We ran HSE06 + SOC on conduction electrons in rhombohedral InIrSe₃ in R3̄, #148 and found that its maximum S²σ/τ at room temperature is 7.9 ×10¹⁰ W/(m K² s), its maximum S²σ/τ at 600 K is 20 ×10¹⁰ W/(m K² s) and its maximum S²σ/τ at 900 K is 31 ×10¹⁰ W/(m K² s).
When tetragonal HfNi₂Si₂ in I4/mmm, #139 is calculated with r2SCAN meta-GGA, the EPC constant λ is 0.30, the relative contribution of the three lowest phonon branches to λ is 31 %, the superconducting transition temperature is 0.00 K, the Tc (anisotropic) is 0.00 K, the electronic specific heat coefficient γ including electron-phonon enhancement is 7.1 mJ/(K² mol of formula units) and the density of states at the Fermi level for both spins is 0.46 per eV per atom.
When rhombohedral Cr₂(SO₄)₃ in R3̄, #148 is calculated with r²SCAN+U, the computed electronic band gap is 3.24 eV.
When monoclinic BaSn₂O₂(OH)₂ in P2₁/m, #11 is calculated with r²SCAN+rVV10, the distance to the convex hull is 30 meV/atom, the cohesive energy per atom is 4.56 eV/atom, the density ρ is 4.99 g/cm^3 and the SOC-corrected formation energy is -1.757 eV/atom.